First-principles data

crystal, space group, theory, calculated direct band gap [eV], G_Hill [GPa], polycrystalline Young's modulus (Hill) [GPa], C11 [GPa], C12 [GPa], C13 [GPa]
RbCl2F, P4/mmm, B3LYP, 4.245, 4.49, 12.31, 27.58, 9.27, 5.75